interstitial H in amorphous InGaZnO4 (cooled at 3 K/ps), charge +1, as a hydroxyl whose O is bonded to Ga at 1.95 Å, In at 2.12 Å, with the next O 1.81 Å from H
functional: DFT (r2SCAN)
remark: a learned potential made the glass; this method's wavenumbers just missed their lab check
harmonic O-H stretch wavenumber: 3376 cm-1
O-H bond length: 0.983 Å
Bader charge of H: 0.61 e